First-principles data

r2SCAN meta-GGA run on monoclinic HfO2 (space group P21/c), Fe migration by the interstitial mechanism, path: the lowest for long-range travel within one plane, charge 0 (remark: the supercell may bias an open shell's anisotropy; it may have changed its form; not checked against measurements) finished: migration barrier Em (ε_biaxial = +2%, (001) plane) = 2.126 eV